First-principles data

## N2 precursor or reactant on a fluorinated α-Al2O3(0001) surface with 15.3 bridging fluorine atoms per nm², coverage 0.73 × 10¹⁴ cm⁻², molecular state
ωB97M-V//r2SCAN+rVV10 results
remark: not checked against measurements
adsorption energy (negative if bound): -0.11 eV

## atomic F adsorbed on α-cristobalite SiO2(101) with 4.9 F per nm², coverage of 0.61 nm⁻²
HSE06-D3//r2SCAN+rVV10 results
remark: not checked against measurements; a bond of the surface opens
adsorption energy (negative if bound): -0.76 eV
adsorption energy (against half a free F2 molecule): 0.01 eV

## CH3NCO adsorbed on Ru(10-11)
rev-vdW-DF2 results
remark: this method missed its lab check
adsorption energy (negative if bound): -2.19 eV
formation energy (against CH4(g), NH3(g), H2O(g) and H2(g)): 1.50 eV

## benzotriazole adsorbed on Si(100)-(2×1), with one OH and one H on each dimer, and every OH on the same side of the row, coverage 0.85 × 10¹⁴ cm⁻², molecular state
HSE06-D3//r2SCAN+rVV10 results
remark: not checked against measurements
adsorption energy (negative if bound): -0.95 eV

## SiF2 adsorbed on Mo(111)
RPBE//rev-vdW-DF2 results
remark: the same calculation in rev-vdW-DF2 missed its lab check
adsorption energy (negative if bound): -2.41 eV
formation energy (against HF(g), SiH4(g) and H2(g)): -3.30 eV

## PH3/hydroxylated m-HfO2(-111), OH density 2.3 nm⁻² terminal and 2.3 nm⁻² bridging, coverage 0.76 × 10¹⁴ cm⁻², molecular state
rev-vdW-DF2//r2SCAN+rVV10 results
remark: not checked against measurements
adsorption energy (negative if bound): -0.67 eV